DFT results

A C atom (in C6H19N2Si, which has no bond to the surface; bonded to 3 H and Si; C-Si 1.84 Å) of reacted SiMe2(NMe2)2 (turned into C6H19N2Si (with H from the slab, with no bond to the surface)) on (111) face of TiN with a full O adlayer, one-third H-capped, occupying the positions of the missing next N layer (coverage 1.08 per nm²) was studied in r2SCAN ΔSCF on r2SCAN+rVV10 geometries (remark: not checked against measurements; an idealized termination; other products may be lower), where its initial-state part of the C 1s shift (relative to C bonded to 3 H and Si in gaseous SiMe2(NMe2)2, after adding the adsorbate-free surface's work function) equals 1.30 eV.

Within r2SCAN ΔSCF on r2SCAN+rVV10 geometries, a C atom (in C2H5O; bonded to 3 H and C) of reacted MeCHO (turned into C2H5O (with H from the slab, on Ru)) on Ru(0001), with a full layer of H in fcc hollows (coverage 0.99 per nm²) (remark: not checked against measurements; other products may be lower) is found to have an initial-state part of the C 1s shift (relative to C bonded to 3 H and C in gaseous MeCHO, after adding the adsorbate-free surface's work function) of 0.31 eV.

Within r2SCAN ΔSCF on r2SCAN+rVV10 geometries, a C atom (bonded to H, N and C) of intact adsorbed pyrrole on amorphous SiO2 after drying, with 1.4 free OH/nm² and exposed, strained Si centers (coverage 0.69 per nm²) (remark: not checked against measurements; one small patch, and a learned potential made the glass; the surface is metastable, as it has a lower form) is found to have an initial-state part of the C 1s shift (relative to C bonded to H, N and C in gaseous pyrrole) of 2.87 eV.

A C atom (in CH3In; bonded to 3 H and In) of reacted InMe3 (split into CH3In (on Al and Ru) and 2 × CH3 (on Al and Ru)) on bare RuAl(110) (coverage 1.00 per nm²) was studied in r2SCAN ΔSCF on r2SCAN+rVV10 geometries (remark: not checked against measurements; other products may be lower), where its initial-state part of the C 1s shift (relative to C bonded to 3 H and In in gaseous InMe3, after adding the adsorbate-free surface's work function) equals 1.26 eV.

Within r2SCAN ΔSCF on r2SCAN+rVV10 geometries, a C atom (in C2H5Al; bonded to 2 H, C and Al) of reacted AlEt3 (split into C2H5Al (on W) and 2 × C2H5 (on W)) on bare W(110) (coverage 0.88 per nm²) (remark: not checked against measurements; other products may be lower) is found to have an initial-state part of the C 1s shift (relative to C bonded to 2 H, C and Al in gaseous AlEt3, after adding the adsorbate-free surface's work function) of 1.18 eV.

Within r2SCAN ΔSCF on r2SCAN+rVV10 geometries, a C atom (bonded to 3 H and S) of intact adsorbed MeSO3H on bare Mo(110) surface (coverage 0.89 per nm²) (remark: not checked against measurements; at best metastable, as a reacted form is lower) is found to have an initial-state part of the C 1s shift (relative to C bonded to 3 H and S in gaseous MeSO3H, after adding the adsorbate-free surface's work function) of 1.66 eV.

Within r2SCAN ΔSCF on r2SCAN+rVV10 geometries, a C atom (bonded to H and 2 C; one of 3 alike) of intact adsorbed aniline on bare Si(100) slab with p(2×2) dimer buckling (coverage 0.85 per nm²) (remark: not checked against measurements) is found to have an initial-state part of the C 1s shift (relative to C bonded to H and 2 C in gaseous aniline, 1.39 and 1.39 Å from its heavy neighbours) of 1.39 eV.